Crystal	Space group	Case	Method	Remark	E_f [eV]
intermetallic ScRhIn5	P4/mmm	H_i^{×} center, 28-atom simulation cell, with respect to the elemental phases	r²SCAN+D3(BJ)	-	0.6
HfTi3Mo4C8 (hafnium titanium molybdenum carbide)	P2/m	Hf_Ti^{×} center (site 2 of 2), 32-atom simulation cell, with respect to the elemental phases	r²SCAN-L	doubtful: it includes the strain energy of another functional's geometry	0.1
intermetallic Au4AgZn2Al	R-3m	Au_Zn^{×} center, 32-atom simulation cell, with respect to the elemental phases	r2SCAN	-	0.4
GaAl2PSb2	Cm	Sb_i^{×} center, 30-atom simulation cell, with respect to the elemental phases	LDA	doubtful: it includes the strain energy of another functional's geometry	2.3
LiSc2NbN4 (lithium scandium niobium nitride)	Fmm2	Va_N^{×} center (next to 2 Li, 2 Nb and 2 Sc), 32-atom simulation cell, with respect to the elemental phases	r²SCAN+D3(BJ)-ATM	-	2.8
intermetallic TiRh4Zn2Al	P4/mmm	Al_Rh^{×} center, 32-atom simulation cell, with respect to the elemental phases	HSE06	doubtful: it includes the strain energy of another functional's geometry	2.0
intermetallic UAuCu4	F-43m	Cu_U^{×} center, 24-atom simulation cell, with respect to the elemental phases	PET-OMat-S (machine-learned potential)	not the ground state	0.8
Nb10Ge7 (niobium germanide)	P-31m	H_i^{×} center, 34-atom supercell, Nb-rich conditions	PBEsol	-	-0.3
Sr3NbAl2O9 (strontium niobium aluminum oxide)	P-3m1	Sr_Al^{×} center, 45-atom simulation cell, with respect to the elemental phases	PBEsol	-	7.5
Rh5Sn	Cmmm	neutral Rh vacancy (site 1 of 3), 36-atom cell, Rh-rich	BEEF-vdW	doubtful: it includes the strain energy of another functional's geometry	0.8
CaRu2Zn2B (calcium ruthenium zinc boride)	P4/mmm	Va_B^{×} center, 24-atom simulation cell, with respect to the elemental phases	PET-MAD-S 1.6 (machine-learned potential)	-	1.8
ZrSnSe2S2	P-4	Se_Sn^{×} center (next to 4 Se), 24-atom simulation cell, with respect to the elemental phases	LDA	doubtful: it includes the strain energy of another functional's geometry	2.1
GaB4P5	R3m	H_i^{×} center, 30-atom simulation cell, with respect to the elemental phases	r²SCAN+D3(BJ)	-	1.8
ordered InAs0.2Sb0.8	Cm	In_Sb^{×} center (site 3 of 4), 30-atom simulation cell, with respect to the elemental phases	HSE06	doubtful: it includes the strain energy of another functional's geometry	2.0
Cd7ZnSeTe7	R3m	neutral Te-on-Cd antisite (site 3 of 7), 48-atom cell, from the pure elements	HSE06	doubtful: it includes the strain energy of another functional's geometry	2.7
BaFeO6I	P312	Va_O^{×} center, 27-atom simulation cell, with respect to the elemental phases	r²SCAN+rVV10	not the ground state	2.1